- TaFeP [Pnma, orthorhombic]: PBEsol with spin–orbit coupling unscreened plasma energy ħω_pl 1.7 eV, rms Fermi velocity √⟨v_F²⟩ 0.24 ×10⁶ m/s, total DOS at the Fermi level (both spins) 0.25 per eV per atom, total e–ph coupling constant 0.14, electron–phonon transport coupling constant λtr 0.15, phonon energy ħω where cumulative λtr(ω) reaches λtr/2 27 meV
- 4H-zinc sulphide [P63mc, hexagonal]: r2SCAN elastic tensor component C11 129 GPa, elastic tensor component C12 59.8 GPa, elastic tensor component C13 45.2 GPa, elastic tensor component C33 149 GPa, elastic tensor component C44 30.3 GPa
- CrAsSe4 [C2/m, monoclinic], T = 600 K: r2SCAN+rVV10 (remark: metallic, and in good metals electrons carry most of the heat; the lattice part leaves out scattering by electrons, so may be too high) intragrain lattice thermal conductivity along a for a grain size of 100 nm 1.1 W/m-K, lattice thermal conductivity κL of an individual 100 nm crystallite along the b axis 3.1 W/m-K, lattice contribution to the thermal conductivity along c within one grain of size 100 nm 3.8 W/m-K
- Li7SbO6 [R3]: r2SCAN largest linear electro-optic coefficient 0.59 pm/V, maximum electro-optic figure of merit n³r 3.02 pm/V, highest n³r normalized by the relative permittivity in the field direction 0.31 pm/V